{"formula": "α-cristobalite SiO2(101) with 4.9 F per nm²", "case": "etch step (*O)3SiF + CHF3(g) → (*O)2SiF2 + *OCHF2 (CHF3 breaking the Si-O back bond), 1.63 nm² cell", "xc": "HSE06-D3(BJ)//r2SCAN+rVV10", "remark": "r2SCAN+rVV10 missed its lab check on barriers", "activation barrier (from the adsorbed state) [eV]": 3.05, "transition-state energy (relative to the separated reactants) [eV]": 2.88, "reverse barrier [eV]": 2.25, "overall barrier (largest rise from any state to a later one) [eV]": 3.05}
{"formula": "Si(111), with one H on each top Si atom", "case": "etch step (*Si)3SiH + CF2(g) → (*Si)2SiH-CF2-*Si (CF2 inserting into the Si-Si back bond), 1.15 nm² cell", "xc": "ωB97M-V//r2SCAN+rVV10 with a CCSD(T) cluster correction", "remark": "r2SCAN+rVV10 missed its lab check on barriers", "activation barrier (from the adsorbed state) [eV]": 1.01, "transition-state energy (relative to the separated reactants) [eV]": 0.89, "reverse barrier [eV]": 1.89, "overall barrier (largest rise from any state to a later one) [eV]": 1.01}